| crystal | symmetry | theory | volumetric mass density [g/cc] | mean nearest-neighbour distance [Å] | a [Å] | unit cell dimension b [Å] | c-axis lattice parameter [Å] | cell angle beta (conventional cell) [deg] |
|---|---|---|---|---|---|---|---|---|
| monoclinic SnCdLi₂S₃Se | Cm, monoclinic | DFT-HSE06 | 3.707 | 2.444 | 8.133 | 8.065 | 7.019 | 125.2 |
| HfZrO4 | Pc | DFT-r2SCAN | 8.202 | 2.064 | 5.079 | 5.052 | 5.266 | 90.17 |